With r2SCAN+SOC, we obtain for Sb(Ir) (site 1 of 2) in Ir2Si in Pnma (1 in every 16 substituted) an electronic DOS in a window of about ±0.4 eV centered on the Fermi energy of 0.450 states/eV per atom.
With hybrid DFT (HSE06), we obtain for Ge(Si) in MgNi2Si2 in I4/mmm (1 in every 10 substituted) an electronic DOS in a window of about ±0.4 eV centered on the Fermi energy of 0.381 states/eV per atom.
Calculations on Sn(S) in 2H-TaS2 (dopant: Sn, 25%) with HSE06+D3(BJ) yield an electronic DOS in a window of about ±0.4 eV centered on the Fermi energy of 0.400 states/eV per atom.
Calculations on Sr(Ba) in BaPt2In in P63/mmc (1 in every 8 substituted) with DFT (r2SCAN) yield a substitutional energy of 0.08 eV.
With hybrid DFT (HSE06), we obtain for Pt substituting for Ir (5-fold site) in LaIr2SnGe in Cmme (1 in 12) an electronic DOS in a window of about ±0.4 eV centered on the Fermi energy of 0.422 states/eV per atom.
With hybrid DFT (HSE06), we obtain for Lu2S2Te(010) surface in Immm (7.8 Å thick) a theoretical smallest direct gap of 2.833 eV.
With AM05, we obtain for neutral Va(Cs) in CsMgInAs2 in C2/m (30-atom simulation cell, with respect to the elemental phases) (remark: doubtful: it includes the strain energy of another functional's geometry) a formation energy E_f of 2.69 eV.
With DFT (PBEsol), we obtain for La5NS4 in I4/mmm an electronic DOS in a window of about ±0.2 eV centered on the Fermi energy of 0.449 states/eV per atom, an arithmetic mean of the Voigt and Reuss shear moduli of 46.14 GPa, a VRH Young's modulus of 118.3 GPa, an elastic stiffness coefficient c11 of 148.7 GPa, an elastic stiffness coefficient c12 of 90.82 GPa and an elastic stiffness coefficient c13 of 32.37 GPa.